DFT results

According to r²SCAN, ReRbF₆ [R-3m, no. 166] has a total magnetic moment per atom of 0.25 μB per atom.
At the B3LYP level, Cs2PtAs2 [Cmcm] shows a total magnetic moment per atom of 0.00 μB per atom.
According to r²SCAN, FeCo₂LiS₄ [C2, no. 5] has a total magnetic moment per atom of 0.00 μB per atom.
According to r²SCAN, NiEr₂Sb₂ [P-4m2, no. 115] (remark: 4f moments left out) has a total magnetic moment per atom of 0.00 μB per atom.
At the GGA-PBE level, Eu₂NF₂ [P-3m1, no. 164] shows a total magnetic moment per atom of 2.60 μB per atom.
According to r²SCAN, BaSbO3 [C2/c] has a total magnetic moment per atom of 0.00 μB per atom.
At the GGA-PBE level, NbTa₂B₄ [Immm, no. 71] shows a total magnetic moment per atom of 0.00 μB per atom.
According to r2SCANh, AgHTeO3 [P21] has a total magnetic moment per atom of 0.00 μB per atom.
According to HSEsol, Sc₂CuAgS₄ [P3m1, no. 156] has a total magnetic moment per atom of 0.00 μB per atom.
At the GGA-PBE level, GaNi₃Nb₂ [P6₃/mmc, no. 194] shows a total magnetic moment per atom of 0.00 μB per atom.
At the r²SCAN level, IrGaBiO₆ [P312, no. 149] shows a total magnetic moment per atom of 0.00 μB per atom.
At the GGA-PBE level, AlB₃O₆ [P6₃/mmc, no. 194] shows a total magnetic moment per atom of 0.00 μB per atom.
At the r²SCAN level, YCrFeSi2 [I-4m2] shows a total magnetic moment per atom of 0.00 μB per atom.
At the r²SCAN level, Mg₄CaGeSb₂ [R-3m, no. 166] shows a total magnetic moment per atom of 0.00 μB per atom.
According to r²SCAN, PtGdSi [Pnma, no. 62] has a total magnetic moment per atom of 0.00 μB per atom.
According to r2SCAN+rVV10, HgTl₂GeO₄ [I-42m, no. 121] has a total magnetic moment per atom of 0.00 μB per atom.